Formula, Case, Theory, Remark, Reaction barrier measured from the adsorbed initial state [eV], Barrier height relative to the separated reactants [eV]
α-cristobalite SiO2(101) with 4.9 Si-CH3 per nm², "etch step (*O)3Si(CH3) + HF(g) → (*O)2SiF(CH3) + *OH (HF breaking the Si-O back bond), 1.63 nm² cell", rev-vdW-DF2//r²SCAN+rVV10, r2SCAN+rVV10 missed its lab check on barriers; a higher saddle may lie on the way; the saddle covers only a later part of the step, 1.31, 0.90